{"compound": "tetragonal La4Ag3Zn", "space_group": "P4/mmm, no. 123", "method": "PBEsol", "ΔH_f [eV/atom]": -0.24}
{"compound": "monoclinic Ba3Pt3AlZn2In3", "space_group": "Cm, no. 8", "method": "LDA", "remark": "doubtful: it includes the strain energy of another functional's geometry", "ΔH_f [eV/atom]": -0.58}
{"compound": "tetragonal W2Pt", "space_group": "I4/mcm, no. 140", "method": "revTPSS", "remark": "doubtful: it includes the strain energy of another functional's geometry", "ΔH_f [eV/atom]": 0.16}
{"compound": "rhombohedral CuFe2IO6", "space_group": "R3, no. 146", "method": "r2SCAN+rVV10", "ΔH_f [eV/atom]": -0.97}
{"compound": "orthorhombic SnMoTe4", "space_group": "Pmmn, no. 59", "method": "SCAN+rVV10", "ΔH_f [eV/atom]": 0.02}
{"compound": "Sc2Rh4ZnGa", "space_group": "P4/mmm", "method": "optB88-vdW", "remark": "doubtful: it includes the strain energy of another functional's geometry", "ΔH_f [eV/atom]": -0.92}
{"compound": "trigonal BaYCu2Ge2", "space_group": "P-3m1, no. 164", "method": "LDA", "ΔH_f [eV/atom]": -0.59}
{"compound": "Mo2SiGe3", "space_group": "C2", "method": "HSE06", "remark": "doubtful: it includes the strain energy of another functional's geometry", "ΔH_f [eV/atom]": -0.14}
{"compound": "trigonal Ti3S5Se", "space_group": "P3m1, no. 156", "method": "PBEsol", "remark": "doubtful: it includes the strain energy of another functional's geometry", "ΔH_f [eV/atom]": -1.24}
{"compound": "MgGaNO", "space_group": "Pca21", "method": "LDA", "remark": "doubtful: it includes the strain energy of another functional's geometry", "ΔH_f [eV/atom]": -1.82}
{"compound": "monoclinic CdPbSn2S3Se", "space_group": "Pm, no. 6", "method": "WC", "remark": "doubtful: it includes the strain energy of another functional's geometry", "ΔH_f [eV/atom]": -0.47}
{"compound": "hexagonal Au5In", "space_group": "P-62m, no. 189", "method": "MS-B86bl", "ΔH_f [eV/atom]": -0.10}
{"compound": "Ti2S", "space_group": "P63/mmc", "method": "PET-OMAD-S (machine-learned potential)", "ΔH_f [eV/atom]": -1.09}
{"compound": "orthorhombic Ta5V", "space_group": "Cmmm, no. 65", "method": "SevenNet-l3i5 (machine-learned potential)", "ΔH_f [eV/atom]": 0.02}
{"compound": "rhombohedral AuSbSe2", "space_group": "R-3m, no. 166", "method": "LDA", "remark": "doubtful: it includes the strain energy of another functional's geometry", "ΔH_f [eV/atom]": -0.07}
{"compound": "tetragonal NbNi4Al5", "space_group": "P4/mmm, no. 123", "method": "PBEsol", "ΔH_f [eV/atom]": -0.61}
{"compound": "monoclinic Nb4Pt", "space_group": "C2/m, no. 12", "method": "PET-OMat-S (machine-learned potential)", "ΔH_f [eV/atom]": -0.21}
{"compound": "LaYMn2Co2P4", "space_group": "C222", "method": "rev-vdW-DF2", "remark": "doubtful: it includes the strain energy of another functional's geometry", "ΔH_f [eV/atom]": -1.02}
{"compound": "tetragonal Hf2NbSb", "space_group": "P4/mmm, no. 123", "method": "PBEsol", "ΔH_f [eV/atom]": -0.37}
{"compound": "trigonal Ni3Co2Cu", "space_group": "P-3m1, no. 164", "method": "r2SCAN+rVV10", "ΔH_f [eV/atom]": 0.10}
{"compound": "orthorhombic Cu2CdHfS2Se2", "space_group": "Fmm2, no. 42", "method": "HSE06", "ΔH_f [eV/atom]": -0.84}
{"compound": "trigonal In2AlP2As", "space_group": "P-3m1, no. 164", "method": "r2SCAN", "ΔH_f [eV/atom]": -0.17}
{"compound": "tetragonal Y2AgGa", "space_group": "P4/mmm, no. 123", "method": "MS2", "ΔH_f [eV/atom]": -0.51}
{"compound": "InB3N4", "space_group": "Cm", "method": "r2SCAN", "ΔH_f [eV/atom]": -0.65}